Computed values

MACE-MPA-0 (machine-learned potential) predicts that PtGaGe (F-43m, cubic) has a bulk modulus of 99 GPa.